Computed values

* FeCo4Pd3Pt2 [Pmmm]: DFT-PBEsol mass density 12.91 g/cm^3, mean NN distance 2.614 Å, unit cell dimension a 2.644 Å, cell length b 3.678 Å, unit cell dimension c 13.24 Å, mean Pt–neighbor distance (12 nearest neighbors) 2.624 Å
* W₂V₆TiTa₃ [R3m, No. 160]: DFT (r2SCAN) mass density 11.35 g/cm^3, mean NN distance 2.678 Å, unit cell dimension a 5.064 Å, unit cell dimension c 24.99 Å, mean Ta–neighbor distance (16 nearest neighbors) 3.010 Å, mean Ti–neighbor distance (16 nearest neighbors) 3.008 Å